Calculated properties

[HSE] CsK₂BiO₄ (No. 121), external pressure of 5 GPa: theoretical VBM–CBM gap = 3.51 eV